Computed values

[rev-vdW-DF2] Al(CH3)2Cl(ads) + Ti(CH3)Cl3(ads) → Al(CH3)2Cl2(ads) + Ti(CH3)Cl2(ads) on Al-terminated γ-TiAl(110) (remark: this method puts whole depositions too far uphill): ΔE_rxn (species adsorbed separately) = 0.50 eV
[r2SCAN+rVV10] clean (111) surface of copper, (cyclopentadienyl)tris(dimethylamido)hafnium adsorbed on a full inhibitor layer of 3-hexyne (bound by hexyne → C6H9* + ½ H2; 2.7 per nm²), less one molecule per cell,, in-plane cell area 1.48 nm² (remark: not checked against measurements): non-dissociative adsorption energy (negative if bound) = -1.00 eV
[RPBE//r2SCAN+rVV10] H-covered (0001) surface of AlN, reaction GaCl3(g) + H* → GaCl2* + HCl(g) (exchange with a surface group; the molecule's Cl atom bonds to the surface group's H atom, and the rest of the molecule stays on the surface) at a surface Al atom, H on 3 of every 4 surface atoms, 1.00 nm² slab cell (remark: not checked against measurements): adsorption energy before reaction, E(adsorbed) − E(separated) = -1.04 eV
[PBEsol ΔSCF on r2SCAN+rVV10 geometries] a-SiO2 with OH coverage of 4.1 nm⁻², surface O atom (bonded to Si, and to Hf of the adsorbate; 0.2 Å below the adsorbate-free surface's top heavy atom; one of 3 alike) beside the adsorbed product of the step O-H* + (O)2Hf(NEtMe)2* → (O)3Hf(NEtMe)* + HNEtMe (earlier: Hf(NEtMe)4 binds at O-H and loses NEtMe as HNEtMe, then the grafted group loses NEtMe as HNEtMe to another O-H), surface coverage 0.69 nm⁻² (remark: its lab check passed, but had no case like this; one small patch, and a learned potential made the glass; the surface is metastable, as it has a lower form; the product may have lower forms): O 1s binding energy (referenced to the vacuum level of the adsorbate-free surface, calibrated to one measured line) = 537.02 eV, E_B(O 1s) − E_B(substrate O 1s) = -1.14 eV